First-principles data

monoclinic HfO2 in P21/c, Y on Hf's site next to a vacancy of O, charge -1, on the O site with 3 Hf at 2.04 to 2.14 Å, atom: Hf with 6 O at 2.05 to 2.36 Å, 2.0 Å from the defect | HSE06 ΔSCF on r2SCAN geometries (remark: such values missed their lab check, which had only other elements; the frozen core may make Hf's shifts 10 to 20% too large) | ΔEB(Hf 4f) relative to the perfect crystal -0.81 eV
single Bi adatom supported on a MoSe₂ monolayer sheet, not reacted with the substrate | PBEsol (remark: the same calculation in r2SCAN+rVV10 missed its lab check) | E_bind vs. free atom (> 0 if bound) 0.35 eV
bare wurtzite ZnO(10-10), ordered monolayer of the carboxylic acid C13H26O2 (R-COOH → RCOO* + H*, R = dodecyl, H* on a surface anion), 3.98 molecules per nm², 2 per cell | optB88-vdW on rev-vdW-DF2 geometries (remark: this kind of calculation missed its lab check; such changes were mostly too negative) | vacuum level shift ΔE_vac on coating, excluding band bending -0.64 eV
[Ti(C₇H₅O₃)(OH)(H₂O)₃]2+ cation in aqueous media, distorted octahedral, singlet, ligand bound by 1 carboxyl O and 1 phenolic O, protonated at carboxyl O; ligand, in any protonation state: salicylate | B3LYP-D4/C-PCM with no outer waters | oxygen–hydrogen bond length for the most positive hydrogen 0.973 Å | vibrational zero-point energy 518.0 kJ/mol | coordination number of titanium 6
wurtzite AlN in P63mc, Mg on Al's site next to interstitial H, net spin 1 μB at charge +1 and 0 μB at charge 0 | HSE06 | generalised configuration coordinate offset ΔQ between the +1 and 0 charge states 1.15 amu^½ Å | largest single-atom relaxation between charge states +1 and 0 0.13 Å
V adatom on a free-standing 1H-MoTe₂ monolayer containing a single top-layer Te vacancy, landing site when arriving from above, periodic 62-atom sheet | r2SCAN+rVV10 | E_HOMO − E_vac (atom side) -4.81 eV | E_LUMO − E_vac (atom side) -3.98 eV
InAlP₂ (P-4m2) with 3.12% of the P sites occupied by S (6.8×10²⁰ cm⁻³), chemically ordered alloy, periodic neutral impurities, r2SCAN lattice of the undoped host, spin-orbit coupling neglected | HSE06 on r2SCAN geometries (remark: this method missed its lab check) | rigid-band conductivity effective mass of the pure host at the same free-electron density 0.430 m₀ | unscreened Drude plasma frequency of the pure host with equivalent rigid-band electron doping 1.48 eV
metathesis reaction PtCl₂(CO)₂ + GeH₄ → PtHCl(CO)₂ + GeH₃Cl in the gas phase | CCSD(T)//ωB97X-D3(BJ) (remark: not checked against measurements) | H(products) − H(reactants) at 298 K -41.8 kJ/mol